DFT results

Ti2Co3Ni3 (Pmmm) | r2SCAN meta-GGA | real part of the dielectric function at 633 nm 7.5 | ε″(633 nm) 55
ordered Ta1.5Nb0.5S3 (P6322, no. 182) | r2SCAN meta-GGA | Nb-site μ_spin magnitude (incl. SOC) 1.13 μ_B
NaBeCrS3 (Cmcm) | r2SCAN meta-GGA | E_form -1.18 eV atom⁻¹
divanadium carbide (Pnma, no. 62) | r2SCAN meta-GGA | E_form -0.57 eV atom⁻¹; vs measured: V2C (phase not stated): formation enthalpy -147.28 kJ/mol (298 K)
Ta6Nb5Au (Immm, no. 71) | r2SCAN meta-GGA | volume 17.9 Å³ per atom
Mg5Pt4In (P4/mmm, no. 123) | r2SCAN meta-GGA | number of 5d electrons per platinum atom in filled states 9.4 | Pt 5d-band center vs. EF (occupied states) -3.45 eV | number of 5s electrons per indium atom in filled states 1.3 | In 5s-band center vs. EF (occupied states) -5.54 eV | number of 5p electrons per indium atom in filled states 2.7 | In 5p-band center vs. EF (occupied states) -3.08 eV
IrCu2Zn (I-4m2) | r2SCAN meta-GGA | smallest copper–copper separation d_min 2.59 Å | minimum Ir–Cu interatomic distance 2.59 Å | minimum Ir–Zn interatomic distance 2.59 Å
Cs2KP (P63/mmc, no. 194) | r2SCAN+rVV10 shifted to the HSE06 gap | calculated absorption onset relative to the band gap 0.41 eV | absorption threshold for vertical transitions at α = 10 μm⁻¹ 1.62 eV | coefficient of direct absorption for 589 nm light 67 per μm | ideal solar cell efficiency for a 0.5 μm thick absorber with direct absorption only 18.1 %
ZrIrIn (Pnma, no. 62) | r2SCAN meta-GGA | mean imaginary part of the interband dielectric function from 800 to 2500 nm 38
MgZnNiMnTi4O12 (P1, no. 1) | r2SCAN+U | electric field gradient (EFG) Vzz at manganese nuclei 1.57 ×10²¹ V/m² | manganese electric field gradient (EFG) asymmetry parameter 0.32 | abs(CQ) for Mn 12.5 MHz | highest pure quadrupole resonance frequency of manganese 3.69 MHz
Cs2Pu(PO4)2 (P-3m1, no. 164) | r2SCAN meta-GGA | hole eff. mass (ab plane) 1.7 m_e
Y2Ni4ZnAs3 (P-4m2, no. 115) | r2SCAN meta-GGA | partial DOS of Y 4d states at EF per eV and Y atom 0.48 | partial DOS of Ni 3d states at EF per eV and Ni atom 0.52 | partial DOS of Zn 3d states at EF per eV and Zn atom 0.013 | partial DOS of As 4s states at EF per eV and As atom 0.024 | partial DOS of As 4p states at EF per eV and As atom 0.26
Hf3TiC2Sb2 (P3m1, no. 156) | r2SCAN meta-GGA | DOS(EF) (with SOC) 0.50 per eV per atom
Na2BaNpCl8 (P2/m, no. 10) | r2SCAN+U | number of 5p electrons per barium atom in filled states 6.0 | occupied Ba 5p band center relative to the valence band maximum -11.09 eV | number of 6d electrons per neptunium atom in filled states 2.1 | number of 5f electrons per neptunium atom in filled states 3.8 | occupied Np 5f band center relative to the valence band maximum -1.48 eV | number of 3p electrons per chlorine atom in filled states 5.5
Pd13Ga2 (P-1, no. 2) | r2SCAN meta-GGA | E_form -0.26 eV atom⁻¹
K4Au7Ge2 (R-3m) | r2SCAN meta-GGA | reflection dip wavelength λ_dip 590 nm | reflectance at the local minimum of the reflection spectrum 40 %